Calculated properties

B1WC gives Ga2AlN2P in Imm2 ((010) plane strained biaxially by -0.5%) a calculated energy gap of 1.14 eV.